DFT results

According to r2SCAN+rVV10, orthorhombic strontium calcium telluride SrCa₂Te₃ in Immm has a Δa/a0 in percent at a ΔV/V0 of 1% of 0.33, a percent change in lattice parameter b per 1% change in volume of 0.34 and a percent c-axis strain at 1% volumetric strain of 0.33.
According to r2SCAN meta-GGA, EuPtGe3 in I4mm has a Δa/a0 in percent at a ΔV/V0 of 1% of 0.35 and a percent c-axis strain at 1% volumetric strain of 0.30.